crystal & space group & system & functional & result \\
\hline
kotulskite (PdTe) & P6$_{3}$/mmc, No. 194 & iridium substitutional on palladium, 1 in every 16 substituted & AM05 & density of electronic states g(E) within roughly 0.4 eV on either side of the Fermi level 0.532 states/eV per atom \\
AuGa(100) slab & Pnma, No. 62 & slab thickness = 6.1 Å & DFT-PBEsol & density of electronic states g(E) within roughly 0.2 eV on either side of the Fermi level 0.355 states/eV per atom \\
VCuAl & - & (001) thin film, ~8 Å thick, outermost Cu replaced by Mn & rev-vdW-DF2+SOC & calculated VBM–CBM gap 0.00 eV \\
Au$_{4}$Al$_{3}$ & I4/mmm, No. 139 & neutral hydrogen interstitial, 35-atom simulation cell & DFT-r2SCAN & maximum host-atom displacement Δr$_{max}$ 0.342 Å \\